First-principles data

r²SCAN predicts that Tb$_{2}$Mn$_{2}$O$_{5}$ [Cm] (remark: 4f levels left out) has a computed E$_{g}$ of 1.6 eV.
r²SCAN, Reuss's bound at 300 K gives Al$_{2}$SiO$_{5}$ [Pmmn] a B$_{R}$ (300 K, r2SCAN) of 163.4 GPa. As measured, Al2SiO5 (sillimanite, Pnma) has a bulk modulus of 170.8 GPa (298 K, adiabatic, isotropic average).
r²SCAN gives CaNb2S6 [P1] a mean atomic volume of 22 Å³ per atom.
r²SCAN gives Ba$_{3}$MgTe$_{4}$ [Pnma] a formation energy from the elements of -1.7 eV atom⁻¹.